Simulation summary

1. NbSn2S6 (C2/m, #12): r2SCAN+D3(BJ) density of states within about 0.4 eV of the Fermi level 0.264 states/eV per atom
2. ThZn4 (I4/mmm, #139), Mg dopant on a Zn site (4-fold site), 1/20 substitution: r2SCAN meta-GGA substitution energy 0.47 eV
3. ScGaN2 (R-3m, #166), neutral vacant Sc site, simulation box of 28 atoms: r2SCAN meta-GGA (remark: doubtful: the moment doesn't fit the electron count, so bands are partly filled on this k-mesh) net spin moment of the cell 2.501 μB, largest spin moment on one atom 0.241 μB
4. SrMnZrN3, (110)-oriented slab, thickness ≈ 9 Å, indices referred to the ordered cell, Pb substituted for the outermost Sr: HISS (remark: doubtful) ionization potential 3.81 eV